When a surface N atom (bonded to 2 H and Si, and to Al of the adsorbate; donating an H bond to N; level with the adsorbate-free surface's top heavy atom) beside intact adsorbed AlMe2(OiPr) on Si(100)-(2×1), with one NH2 and one H on each dimer, and every NH2 on the same side of the row (coverage 0.85 per nm²) is calculated with r²SCAN on r²SCAN+rVV10 geometries, the initial-state Bader charge of N (no core hole) is -1.71 e and the final-state partial charge on N from Bader analysis, including the charge of the core hole is -1.48 e.
When B on N's site next to O on N's site in h-BN (P63/mmc) (at the measured lattice, charge +1, atom: N with 3 B at 1.41 to 1.47 Å, 2.5 Å from the defect) is calculated with DFT (r2SCAN), the ground-state partial charge on nitrogen from Bader analysis is -2.21 e and the change in N Bader charge relative to the perfect crystal is 0.01 e.
We ran DFT (r2SCAN) on Zn substituting for Ga adjacent to an interstitial Be atom (Zn_Ga–Be_i) in wurtzite GaN (in the q = +1 charge state) and found that its mean Bader charge on 2 N atoms at 1.6 Å from the defect centre is -1.84 e, its q_Bader(N) for one atom 2.5 Å from the defect center is -1.59 e, its q_Bader(N) for one atom 2.7 Å from the defect center is -1.59 e, its q_Bader(N) for one atom 2.8 Å from the defect center is -1.82 e, its mean Bader charge on 2 Ga atoms at 2.8 Å from the defect centre is 1.58 e and its mean Bader charge on 2 Ga atoms at 2.9 Å from the defect centre is 1.60 e.
When an N atom (in C6H17HfN3; bonded to 2 C and Hf, and to Si of the surface) of reacted Hf(NMe2)4 (split into C6H17HfN3 (on N and Si), H (on N) and C2H6N (on Si)) on clean β-Si3N4(10-10) slab (at a coverage of 0.76/nm²) is calculated with r²SCAN on r²SCAN+rVV10 geometries (remark: other products may be lower), the initial-state Bader charge of N (no core hole) is -1.53 e, the final-state partial charge on N from Bader analysis, including the charge of the core hole is -1.34 e and the extra electrons in the adsorbate's Bader volumes with the core hole relative to the ground state (overestimate of charge transfer) is 0.23.
When an N atom (bonded to 2 C and Hf; N-C 1.45 Å, N-Hf 2.01 Å; one of 2 alike) of intact adsorbed Hf(NEtMe)4 on amorphous InGaZnO4 with 6.9 OH per nm² (coverage 0.43 per nm²) is calculated with r²SCAN on r²SCAN+rVV10 geometries (remark: one small patch, and a learned potential made the glass; the surface is metastable, as it has a lower form; at best metastable, as a reacted form is lower), the initial-state Bader charge of N (no core hole) is -1.28 e, the final-state partial charge on N from Bader analysis, including the charge of the core hole is -1.19 e, the extra electrons in the adsorbate's Bader volumes with the core hole relative to the ground state (overestimate of charge transfer) is 0.11 and the initial-state ΔBE(N 1s) range across like atoms (max − min) is 0.05 eV.
When an N atom (bonded to 2 C and Ta, and to Hf of the surface) of intact adsorbed Ta(NMe2)5 on OH-terminated amorphous HfO2 (6.7 OH nm⁻²) (at a coverage of 0.84/nm²) is calculated with r²SCAN on r²SCAN+rVV10 geometries (remark: one small patch, and a learned potential made the glass; a bond of the surface opens), the initial-state Bader charge of N (no core hole) is -1.27 e, the final-state partial charge on N from Bader analysis, including the charge of the core hole is -1.19 e and the extra electrons in the adsorbate's Bader volumes with the core hole relative to the ground state (overestimate of charge transfer) is 0.16.
We ran r²SCAN on r²SCAN+rVV10 geometries on a surface N atom (bonded to Al, and to C of the adsorbate; 1.9 Å above the adsorbate-free surface's top heavy atom) beside reacted W(CO)6 (split into C6O5W (on Al and N) and O (on Al)) on AlN(10-10) (clean surface) (at a coverage of 1.08/nm²) (remark: other products may be lower) and found that its initial-state Bader charge of N (no core hole) is -1.60 e and its final-state partial charge on N from Bader analysis, including the charge of the core hole is -1.33 e.
We ran r²SCAN on r²SCAN+rVV10 geometries on an N atom (in C8H24N4Ta; bonded to 2 C and Ta; N-C 1.45 Å, N-Ta 1.95 Å) of the adsorbed product of the step Ge-H* + Ta(NMe2)5 → Ge-Ta(NMe2)4* + HNMe2 on Ge(100)-(2×1) with the dangling bond of every dimer atom saturated by one H (at a coverage of 0.78/nm²) (remark: the product may have lower forms) and found that its initial-state Bader charge of N (no core hole) is -1.25 e.
We ran r²SCAN on r²SCAN+rVV10 geometries on an N atom (bonded to C and Mo; accepting an H bond from O; one of 2 alike) of intact adsorbed Mo(NtBu)2(NMe2)2 on OH-terminated amorphous Al2O3 (7.2 OH nm⁻²) (at a coverage of 0.45/nm²) (remark: one small patch, and a learned potential made the glass; the surface is metastable, as it has a lower form; at best metastable, as a reacted form is lower; a bond of the surface opens) and found that its initial-state Bader charge of N (no core hole) is -1.12 e, its final-state partial charge on N from Bader analysis, including the charge of the core hole is -1.07 e, its extra electrons in the adsorbate's Bader volumes with the core hole relative to the ground state (overestimate of charge transfer) is 0.10 and its initial-state ΔBE(N 1s) range across like atoms (max − min) is 0.11 eV.
We ran DFT (r2SCAN) on an interstitial N atom (N_i) in Re (P6_3/mmc) (ground-state configuration, N adjacent to 6 Re) and found that its N Bader charge is -1.40 e and its N Bader volume is 7.2 Å³.
We ran DFT (r2SCAN) on Mg on Zr's site next to N on O's site in monoclinic ZrO2 (P21/c) (charge +3, on the O site with 3 Zr at 2.05 to 2.16 Å, atom: N with 2 O at 1.28 Å and 2 Zr at 2.84 to 2.91 Å, part of the defect) and found that its ground-state partial charge on nitrogen from Bader analysis is 0.55 e.
When N substituting for O adjacent to Si substituting for Al (NO–SiAl) in rhombohedral AlLaO3 (R-3c) (charge 0, atom: N with 1 Si at 1.79 Å, 1 Al at 1.95 Å and 4 La at 2.52 to 2.77 Å, part of the defect) is calculated with DFT (r2SCAN), the ground-state partial charge on nitrogen from Bader analysis is -2.05 e.
We ran r²SCAN on r²SCAN+rVV10 geometries on a surface N atom (bonded to 3 Ta, and to Ta of the adsorbate; 0.2 Å above the adsorbate-free surface's top heavy atom) beside the adsorbed product of the step N-TaCl4* + NH2 → N-TaCl3(NH2)* + Cl (earlier: TaCl5 binds at N-H and loses Cl as HCl) on θ-TaN(0001), with a full layer of NH in the places of the next N (at a coverage of 1.12/nm²) (remark: an idealized termination; the product may have lower forms) and found that its initial-state Bader charge of N (no core hole) is -1.50 e and its final-state partial charge on N from Bader analysis, including the charge of the core hole is -1.28 e.
We ran DFT (r2SCAN) on an extra N atom in amorphous Ru72B28 (in one cell, at the most stable site, with nearby atoms Ru 1.95, Ru 1.97, Ru 1.98, Ru 1.98, Ru 2.49 Å away) (remark: a learned potential made the glass) and found that its q_Bader(N) is -0.96 e, its approx. partial volume V_N is 6.3 Å³ and its maximum host-atom displacement d_max (found for boron) is 0.69 angstrom.